Task: estimate the r2SCAN + SOC + Boltzmann transport with a constant relaxation time result for half-Heusler PtMgSb in F-43m, cubic (r2SCAN structure) (remark: the same calculation in r2SCAN missed its lab check on Hall coefficients for a constant mean free path).
Answer: ordinary Hall effect (OHE) coefficient at 295 K (weak field, negative for electrons) 2.08 ×10⁻¹⁰ m³/C

Q: What does DFT-PBEsol give for rutile-phase TiO2 containing 1 In in place of Ti and 1 Cl in place of O per 8 formula units (lowest arrangement found, stress-free, space group Cm) (remark: not checked against measurements)?
A: The lowest zone-centre optical mode frequency (24-atom cell, LO–TO splitting neglected) is 49 cm⁻¹ and the ω_max(Γ) (optical modes, 24-atom cell, no LO-TO splitting) is 786 cm⁻¹.

Task: estimate the scalar-relativistic LDA result for a neutral Na atom interacting with a neutral I atom in vacuum (lowest electronic state found, head-on collision, by centre-of-mass energy) (remark: not checked against measurements).
Answer: minimum internuclear distance at a collision energy of 1 eV 1.868 angstrom, minimum internuclear distance at a collision energy of 3 eV 1.772 angstrom, minimum internuclear distance at a collision energy of 10 eV 1.562 angstrom, minimum internuclear distance at a collision energy of 30 eV 1.285 angstrom, minimum internuclear distance at a collision energy of 100 eV 0.995 angstrom and minimum internuclear distance at a collision energy of 300 eV 0.763 angstrom

Task: estimate the ωB97M-V//r2SCAN+rVV10 result for the reaction O-H* + RuCp2 → O-Ru(C5H5)* + CpH (RuCp2 = bis(cyclopentadienyl)ruthenium) on amorphous Ta2O5 with 4.7 OH/nm² (1.27 nm² cell) (remark: r2SCAN+rVV10 missed its lab check on barriers; one patch of a glass that a learned potential made; the slab has a lower form).
Answer: barrier height measured from the adsorbed state 1.61 eV and TS energy relative to separated reactants 0.41 eV

Q: What does ωB97M-V//r2SCAN+rVV10 give for the ligand transfer F* + SiHCl(CH3)2 → Cl* + SiHF(CH3)2, which hands Cl to a top Zr atom (originally bonded to 5 F and 3 O) on F-terminated m-ZrO2(-111) (18.0 F nm⁻²) (1.33 nm² cell) (remark: r2SCAN+rVV10 missed its lab check on barriers; a lower path may exist; the starting site has a lower form; the surface is metastable, as it has a lower form)?
A: The barrier height measured from the adsorbed state is 1.58 eV, the TS energy relative to separated reactants is 0.90 eV and the reverse reaction barrier with the products still adsorbed is 0.56 eV.

Task: estimate the DLPNO-CCSD(T)/CBS//B3LYP-D4 plus ωB97M-V/SMD solvation result for the aqueous-phase oxidation of SiH2(OH)-SiH2F (a model cluster for silicon) by HO2⁻ at the Si-Si bond (3 further explicit waters, etchant at 1 mol/L, multistep oxidation) (remark: this method missed its lab check).
Answer: Gibbs energy change ΔG for forming the prereaction complex from the separated reactants at 25 °C -16.0 kJ mol⁻¹, ΔG‡(TS1) relative to separated reactants (Si–O formation + 2 H transfers, 25 °C) 13.4 kJ mol⁻¹, Gibbs energy change on forming the intermediate (bond not yet broken) from the isolated reactants at 25 °C -30.3 kJ mol⁻¹, G_rel of TS2 (Si–O formation, Si–Si and O–O scission, 3 × H transfer, 25 °C, zero at isolated reactants) -14.0 kJ mol⁻¹ and ΔG of the product complex vs. separated reactants (25 °C) -604.2 kJ mol⁻¹

Task: estimate the transition-state theory on r2SCAN+rVV10 result for (cyclopentadienyl)tris(dimethylamido)hafnium adsorbed on amorphous SiO2 with 4.1 OH/nm² (1.45 nm² cell) (remark: not checked against measurements; one patch of a glass that a learned potential made; the slab has a lower form).
Answer: Arrhenius activation energy of molecular desorption at 250 °C 1.21 eV, log₁₀ of the Arrhenius prefactor for desorption of the intact molecule, in s⁻¹, at 250 °C 20.6, log10 of the first-order rate constant for molecular desorption in s⁻¹ at 150 °C 6.2, log10 of the first-order rate constant for molecular desorption in s⁻¹ at 250 °C 9.0, log10 of the first-order rate constant for molecular desorption in s⁻¹ at 350 °C 10.9 and log10 of the first-order rate constant for molecular desorption in s⁻¹ at 450 °C 12.2

Task: estimate the scalar-relativistic Hartree-Fock result for a neutral Mo atom interacting with a neutral Tl atom in vacuum (lowest electronic state found, head-on collision, by centre-of-mass energy) (remark: not checked against measurements; lacks spin-orbit coupling, which matters here).
Answer: minimum internuclear distance at a collision energy of 1 eV 2.469 angstrom, minimum internuclear distance at a collision energy of 3 eV 2.218 angstrom, minimum internuclear distance at a collision energy of 10 eV 1.901 angstrom, minimum internuclear distance at a collision energy of 30 eV 1.596 angstrom and minimum internuclear distance at a collision energy of 100 eV 1.262 angstrom

Task: estimate the r2SCAN ΔSCF on r2SCAN+rVV10 geometries result for a C atom (in C2H5; bonded to 2 H and C, and to Si of the surface) of reacted AlEt3 (split into C4H10Al (on Ge) and C2H5 (on Si)) on H-terminated Si0.5Ge0.5(100)-(2×1) (one H per dimer atom) (coverage 0.82 per nm²) (remark: its lab check passed, but had no case like this; one random arrangement of the alloy; other products may be lower).
Answer: E_B(C 1s) (adsorbate-free surface E_vac = 0, calibrated to one experimental line) 289.48 eV

Q: What does r2SCAN+rVV10 give for W adatom (single) on W(110), top layer W_3Ga in composition (remark: this method missed its lab check on metal adatoms; the added element's arrangement is assumed)?
A: The atomic adsorption energy with respect to the isolated atom (negative means binding) is -6.335 eV.

Task: estimate the rev-vdW-DF2 result for the reaction SiH2(a) → SiH(a) + H(a) on RhSi(011) in the MnP structure with Si termination (axes b < a < c) (remark: the saddle has no imaginary mode on a rigid slab).
Answer: breaking Si-H bond distance at the TS 1.71 angstrom, q_ads(TS), net Bader charge 0.26 e and ΔZPE‡ (forward) -0.06 eV

Task: estimate the ωB97X-D3(BJ) result for gaseous Ir(NH2)3⁺ (doublet, cation of: triamidoiridium).
Answer: Ir Hirshfeld charge 0.67 e, q_Hirshfeld per amido ligand 0.11 e, net Hirshfeld spin population at the Ir site 0.96 and Hirshfeld spin on each NH2 group 0.01